compound & system & functional & remark & NQCC C_Q for ¹⁷O [MHz] \\
\hline
amorphous InGaZnO4 of low density (4.75 g/cm³) & O atom (bonded to 1 Ga and 2 Zn; 3.41 Å from the defect) at interstitial H (charge +1; as a hydroxyl; nearest metals Ga at 2.5 Å, Ga at 2.7 Å, In at 2.8 Å, Ga at 3.3 Å and Ga at 3.9 Å) & LAK on r2SCAN geometries & such values missed their lab check; a learned potential made the glass; includes a lasting rearrangement of the glass & 4.34 \\